First-principles data

bare Rh(111), O atom (bonded to H and C, and to Rh of the surface) of intact adsorbed iPrOH, coverage 1.01 per nm² by RPBE ΔSCF on r2SCAN+rVV10 geometries (remark: not checked against measurements) -> core-level O 1s binding-energy shift (relative to O bonded to H and C in gaseous iPrOH, after adding the adsorbate-free surface's work function) -0.87 eV